Simulation summary

ZrI adsorbed on Al-terminated D023-ZrAl3(110) by RPBE//rev-vdW-DF2 (remark: the same calculation in rev-vdW-DF2 missed its lab check) => formation energy relative to Zr(s), HI(g) and H2(g) -2.01 eV
interstitial O near the SiO2/Si(001) interface with 1.5% in-plane biaxial tension, 5.1 Å into the amorphous SiO2 from interface 2, bonded to 1 O + 1 Si at charge 0, bonded to 2 Si at charge -2, Fermi level at the VBM of Si, against O2 molecules by r2SCAN meta-GGA (remark: one site in one model; the defect moves or rebonds away from this site; its depth differs with its charge; not checked against measurements) => ΔEf, charge state -1 1.07 eV